Calculated properties

Calculations on tetragonal CdNaKS<sub>2</sub> (#119) with WC yield a hole effective mass (harmonic mean over directions) of 0.718 m_e.
Calculations on tetragonal ordered Li<sub>0.5</sub>Na<sub>0.5</sub>AlS<sub>2</sub> (#82) with DFT (PBEsol) (remark: doubtful: two programs disagree under PBEsol) yield a hole effective mass (harmonic mean over directions) of 1.825 m_e.
Calculations on triclinic TaSn<sub>2</sub>Sb<sub>3</sub>O<sub>12</sub> (#1) with r2SCAN meta-GGA yield a hole effective mass (harmonic mean over directions) of 1.487 m_e, a Γ-point frequency of the computational cell's topmost phonon branch of 894.8 cm⁻¹ and a mixing enthalpy with respect to C2/c SnSb<sub>2</sub>O<sub>6</sub> and C2/c SnTa<sub>2</sub>O<sub>6</sub> of -13.55 meV atom⁻¹.
Calculations on trigonal GaCsNH (#156) with r²SCAN+D4 yield a hole effective mass (harmonic mean over directions) of 0.598 m_e.
Calculations on tetragonal NaBGeO<sub>4</sub> (#82) with r2SCAN meta-GGA yield a hole effective mass (harmonic mean over directions) of 2.520 m_e.
Calculations on tetragonal ordered Mg<sub>0.4</sub>Cd<sub>0.2</sub>Zn<sub>0.4</sub>S (#119) with TASK yield a hole effective mass (harmonic mean over directions) of 0.716 m_e.
With r²SCAN+SOC, we obtain for monoclinic PbThNa<sub>2</sub>SeS<sub>3</sub> (#6) a hole effective mass (harmonic mean over directions) of 0.818 m_e.
With rVV10, we obtain for triclinic HfSe<sub>2</sub>Cl<sub>2</sub> (#2) a hole effective mass (harmonic mean over directions) of 1.907 m_e, an isotropic shear modulus μ (Hill approximation) of 13.90 GPa, a Hill-averaged Young's modulus of 35.80 GPa and a VRH Poisson's ratio of 0.288.
Calculations on cubic Pb<sub>2</sub>Ca<sub>6</sub>NF (#225) with mBJ yield a hole effective mass (harmonic mean over directions) of 0.112 m_e.
With HSE06 hybrid DFT, we obtain for trigonal Bi<sub>2</sub>CaBa<sub>2</sub> (#164) a hole effective mass (harmonic mean over directions) of 0.186 m_e and a mixing enthalpy with respect to P-3m1 Ba<sub>3</sub>Bi<sub>2</sub> and P-3m1 Ca<sub>3</sub>Bi<sub>2</sub> of 62.44 meV atom⁻¹.
Calculations on In5As2P3 (R3m) with r²SCAN+D3(BJ)-ATM yield a hole effective mass (harmonic mean over directions) of 0.116 m_e.
Calculations on cubic Ca<sub>4</sub>H<sub>7</sub>F (#215) with MS2 yield a hole effective mass (harmonic mean over directions) of 0.439 m_e and a mixing enthalpy with respect to Fm-3m CaF<sub>2</sub> and Fm-3m CaH<sub>2</sub> of -1.313 meV atom⁻¹.
Calculations on MgSnTe2 (P3m1) with BEEF-vdW yield a hole effective mass (harmonic mean over directions) of 0.643 m_e, an isotropic shear modulus μ (Hill approximation) of 12.62 GPa, a Hill-averaged Young's modulus of 32.98 GPa, an elastic stiffness coefficient c<sub>11</sub> of 51.38 GPa and an elastic stiffness coefficient c<sub>12</sub> of 19.38 GPa.
Calculations on cubic HfAu<sub>3</sub>NaTe<sub>4</sub> (#215) with SCAN yield a hole effective mass (harmonic mean over directions) of 0.287 m_e.
With AK13, we obtain for BaMg7O8 (P-6m2) a hole effective mass (harmonic mean over directions) of 1.468 m_e.
Calculations on InSbSe3 (Cmc21) with r²SCAN+D4 yield a hole effective mass (harmonic mean over directions) of 0.446 m_e.